When substitutional vanadium on the silicon site in sinoite (Si$_{2}$N$_{2}$O) (charge 0, spin 1/2, about C1 symmetry, nucleus: Si with 1 O at 1.62 Å and 3 N at 1.71 to 1.73 Å, 3.07 Å from the atom with the most spin) is calculated with DD-PBE0 on HSE06 geometries (remark: the isotropic part lacks core polarization), the ²⁹Si a$_{iso}$ is -9.71 MHz and the silicon-29 dipolar hyperfine coupling constant (A∥ − A$_{iso}$)/2 is -0.72 MHz. We ran HSE06 ΔSCF on r²SCAN+rVV10 geometries on a surface Hf atom (bonded to 6 O, and to O of the adsorbate; 1.6 Å below the adsorbate-free surface's top heavy atom) beside the adsorbed product of the step O-H* + O-Zr(OH)3* → (O)2Zr(OH)2* + H2O (earlier: ZrCl4 binds at O-H and loses Cl as HCl, then H2O replaces the grafted group's Cl with OH, releasing HCl (three times)) on surface-hydroxylated m-HfO$_{2}$($\bar{1}$11) (2.3 OH_t and 2.3 OH_br per nm²) (adsorbed at an areal density of 0.76/nm²) (remark: its lab check passed, but had no case like this; the product may have lower forms; less sure for a transition metal in a compound) and found that its Hf 4f7/2 CLS relative to the substrate component is 0.30 eV. We ran HSE on a pair made of a gallium antisite on the zinc site and interstitial oxygen in InGaZnO$_{4}$ (space group P2/m) (cation-ordered cell, M = 1 μB at charge 0, M = 0 μB at charge -1) (remark: one charge is never the lowest (negative U)) and found that its charge-state transition level (0/1−) referenced to the VBM is 1.71 eV and its charge-state transition level (0/1−) under the CBM is 1.31 eV. We ran RPBE on rescaled r²SCAN geometries on a chlorine interstitial defect in Ta$_{2}$AlC (space group P6$_{3}$/mmc) (p(HCl) = p(H$_{2}$) = 1 bar, assuming no compound formation) (remark: not checked against measurements) and found that its log₁₀ c$_{eq}$ (dissolved Cl atoms per host atom, T = 100 °C) is -52.4, its log₁₀ c$_{eq}$ (dissolved Cl atoms per host atom, T = 400 °C) is -31.6 and its log₁₀ c$_{eq}$ (dissolved Cl atoms per host atom, T = 800 °C) is -21.9. When Rh(acac)(CO)2 adsorbed on Rh(211) precovered with 5.6 CH3 per nm² (1.78 nm² cell, acac: acetylacetonate) is calculated with rev-vdW-DF2 (remark: this method missed its lab check on clean surfaces), the adsorption energy ΔE$_{ads}$ (exothermic negative) is -2.34 eV. When a pair made of substitutional tungsten on the hafnium site and a hydrogen interstitial defect in ordered Hf$_{0.5}$Zr$_{0.5}$O$_{2}$ (space group Pc) (polar orthorhombic polymorph, (001) planes occupied alternately by hafnium and zirconium, defect with net charge -2, electron spin 1/2 and symmetry close to C1) is calculated with PBEsol on HSE06 geometries, the total spin population on the H atoms is 0.03 electrons, the total spin population on the Hf atoms is 0.01 electrons, the total spin population on the O atoms is 0.21 electrons, the total spin population on the W atoms is 0.69 electrons and the total spin population on the Zr atoms is 0.05 electrons. We ran DD-RSH-CAM on substitutional palladium on the aluminum site in ordered Ga$_{0.5}$Al$_{0.5}$Sb (space group P$\bar{4}$m2) (ordered alloy) and found that its d$_{NN}$(Pd–Sb) at q = 0 is 2.58 Å, its palladium displacement from the lattice site in the 0 charge state is 0.10 Å, its d$_{NN}$(Pd–Sb) at q = -1 is 2.58 Å, its palladium displacement from the lattice site in the -1 charge state is 0.11 Å, its d$_{NN}$(Pd–Sb) at q = -2 is 2.57 Å and its palladium displacement from the lattice site in the -2 charge state is 0.04 Å. We ran r²SCAN on BAs (space group F-43m) (in tension along [221], other stresses relaxed) and found that its length of the most stretched B–As bond at 0% tensile strain is 2.072 Å, its length of the most stretched B–As bond at 1% tensile strain is 2.087 Å, its length of the most stretched B–As bond at 2.5% tensile strain is 2.110 Å, its length of the most stretched B–As bond at 5% tensile strain is 2.150 Å, its length of the most stretched B–As bond at 7.5% tensile strain is 2.195 Å and its length of the most stretched B–As bond at 10% tensile strain is 2.245 Å. When a Zn atom (bonded to 3 O and 1 H; to 4 O without the defect; 1.67 Å from the defect) at an O vacancy holding one H (charge +1; as H on metal; the missing O was bonded to 2 Ga and 1 Zn; nearest metals Ga at 1.5 Å, Ga at 2.1 Å, Zn at 2.3 Å, Ga at 3.3 Å and Ga at 3.4 Å) in amorphous oxide of Ga and Zn in the atomic ratio 1:1 is calculated with LAK on r²SCAN geometries (remark: such values missed their lab check; a learned potential made the glass), the ⁶⁷Zn quadrupolar coupling constant C_Q is -23.6 MHz. When W(110) with adsorbed W(CH$_{2}$)(CH$_{3}$)$_{5}$ is calculated with r²SCAN+rVV10//rev-vdW-DF2 (remark: the same calculation in rev-vdW-DF2 missed its lab check; some starts fell apart, so it may be short-lived), the formation energy (reference species: W(s), CH$_{4}$(g), H$_{2}$(g)) is 3.69 eV. When CHOH* → HCO* + H* on the Si/Ti-terminated C54-TiSi$_{2}$(131) surface (lattice parameters a < b < c) is calculated with rev-vdW-DF2 (remark: this method missed its lab check), the activation energy from the adsorbed reactant is 0.53 eV. We ran PBEsol ΔSCF on r²SCAN+rVV10 geometries on an N atom (in C6H18N3Sn; bonded to 2 C and Sn; one of 3 alike) of the adsorbed product of the step N-H* + Sn(NMe2)4 → N-Sn(NMe2)3* + HNMe2 on (101) face of alpha-cristobalite (SiO$_{2}$) bearing 4.9 NH$_{2}$ groups per square nanometer (adsorbed at an areal density of 0.61/nm²) (remark: its lab check passed, but had no case like this; one of several forms of this termination; the surface is metastable, as it has a lower form; the product may have lower forms) and found that its E$_{B}$(N 1s) (adsorbate-free surface E$_{vac}$ = 0, calibrated to one experimental line) is 402.64 eV. When a sulfur interstitial defect in MoN (space group Pnma) (S at its most stable position, relative to S$_{2}$ gas) is calculated with PBEsol on rescaled r²SCAN geometries (remark: not checked against measurements; the defect's cell may have distorted, which slightly raises its energy; the small cell strains the interstitial, raising its energy), the dissolution energy neglecting zero-point vibrations is 3.39 eV and the solution energy including r2SCAN zero-point energy is 3.44 eV. We ran r²SCAN+rVV10 on the etch step SOCl2(g) → Cl (on 1 Mg) + SOCl (on 2 Mg and 1 O), with the surface's Mg-O parted (SOCl2 breaking its S-Cl bond) on pristine MgO(100) (1.41 nm² slab model) and found that its ZPE correction to the activation energy from the adsorbed state is -0.01 eV, its ZPE correction to the transition-state energy relative to the separated reactants is 0.01 eV, its ZPE correction to E$_{ads}$ (before reaction) is 0.02 eV and its ZPE correction to the reaction energy (separated reactants → product) is 0.03 eV. When a manganese interstitial defect in zinc-blende AlAs (in the lowest-energy configuration along its migration path) is calculated with HSE (remark: not checked against measurements), the relaxation volume at charge +2, Fermi level at the top of the valence band is 14.0 Å³ and the relaxation volume for q = +2, E$_{F}$ at the CBM is 7.1 Å³. We ran r²SCAN on H trapped at a vacancy of Ni in NiSi$_{2}$ (space group Fm$\bar{3}$m) (hydrogen with 2 Si in its first coordination shell) (remark: not checked against measurements) and found that its vacancy trapping energy of interstitial hydrogen neglecting zero-point energy (positive when trapping is favorable) is 0.73 eV and its vacancy trapping energy of interstitial hydrogen with zero-point correction (positive when trapping is favorable) is 0.71 eV. We ran rev-vdW-DF2 on the reaction Ru(CH3C(O)CHC(CH2)O)(acac)2* → Ru(acac)2* + CH3C(O)CHC(CH2)O* on Ru(10-11) (acac: acetylacetonate) and found that its transition-state Ru–O bond length for the bond being broken is 2.45 Å, its absolute value of the transition-state imaginary frequency, frozen slab is 47 cm⁻¹, its q$_{ads}$(TS), net Bader charge is -1.82 e and its E$_{ZPE}$(TS) − E$_{ZPE}$(IS) is -0.05 eV. We ran RPBE ΔSCF on r²SCAN+rVV10 geometries on a Cl atom (bonded to Al of the surface) of the adsorbed product of the step BCl3 → BCl2* + Cl* on uncovered (111) face of aluminum (adsorbed at an areal density of 0.91/nm²) (remark: not checked against measurements; the product may have lower forms) and found that its Cl 2p3/2 BE shift (after adding the work function of the surface without adsorbates, reference: Cl attached to B in BCl$_{3}$ vapor) is -4.71 eV. When the recoil ejection of O from the surface of bare (0001) surface of α-Al$_{2}$O$_{3}$ (O held by 3 O-Al bonds to the surface, 0.14 Å below the outermost atom, knocked at 50° to the outward normal with a random open azimuth, 15.08 eV recoil, single trajectory, 1.37 nm² slab cell, 0 K) is calculated with r²SCAN molecular dynamics, the rise in potential energy 6.21 fs into the simulation is 2.57 eV, the rise in potential energy 12.51 fs into the simulation is 5.78 eV, the rise in potential energy 19.26 fs into the simulation is 7.84 eV, the rise in potential energy 26.87 fs into the simulation is 8.60 eV, the rise in potential energy 35.14 fs into the simulation is 9.17 eV and the rise in potential energy 42.84 fs into the simulation is 9.55 eV. When an O vacancy with added H near the interface of amorphous Al2O3 on SnO(001) (2.7 Å into the SnO from interface 1) is calculated with r²SCAN+rVV10 (remark: one site in one model; one charge is only metastable; the passivant doesn't stay bonded at the defect; includes a wider rearrangement of the stack; an unsure charge correction; the same calculation in HSE06 missed its lab check), the E(+2/+1) − E$_{V}$, with E$_{V}$ of SnO is 0.57 eV and the E(+1/0) − E$_{V}$, with E$_{V}$ of SnO is 1.90 eV. We ran HSE06-D3(BJ)//r²SCAN+rVV10 on the etch step (*Ge)(*GeH)GeI2 + I(g) → (*GeH)GeI3 + *Ge• (I• breaking the Ge-Ge back bond; once the site has reacted with 1 HI) on Ge(110), with one H on each top Ge atom (1.36 nm² cell) (remark: not checked against measurements; without the halogen atom's spin-orbit coupling) and found that its energy of reaction, separated reactants to product is -2.06 eV. We ran transition-state theory with Eckart tunneling on PW6B95-D3(BJ)//ωB97X-D3(BJ) on the gas-phase abstraction Ni(Me-amd)2 + CH3 → Ni(CH3NC(CH3)NCH2)(Me-amd) + CH4 (Me-amd: N,N'-dimethylacetamidinate) (remark: not checked against measurements) and found that its base-10 logarithm of the limiting high-pressure rate constant k$_{∞}$ in cm³ molecule⁻¹ s⁻¹ at 100 °C is -14.8, its base-10 logarithm of the limiting high-pressure rate constant k$_{∞}$ in cm³ molecule⁻¹ s⁻¹ at 200 °C is -14.4, its base-10 logarithm of the limiting high-pressure rate constant k$_{∞}$ in cm³ molecule⁻¹ s⁻¹ at 300 °C is -14.1 and its base-10 logarithm of the limiting high-pressure rate constant k$_{∞}$ in cm³ molecule⁻¹ s⁻¹ at 400 °C is -13.9. We ran CCSD(T)//ωB97X-D3(BJ) on the gas-phase dissociative electron attachment e⁻ + BF3(thf) → BF2(thf) + F⁻ (thf: tetrahydrofuran) (remark: not checked against measurements) and found that its 0 K thermochemical threshold energy is 4.14 eV. When an O atom (bonded to 3 In; 2.85 Å from the defect) at an O vacancy (charge 0; the missing O was bonded to 2 In and 2 Ga; nearest metals In at 1.8 Å, Ga at 1.8 Å, In at 2.1 Å, Ga at 2.3 Å and Ga at 3.7 Å) in amorphous oxide of In and Ga in the atomic ratio 2:1 is calculated with r²SCAN (remark: such values missed their lab check; a learned potential made the glass), the ¹⁷O quadrupolar coupling constant C_Q is 4.98 MHz and the electric field gradient asymmetry parameter is 0.14.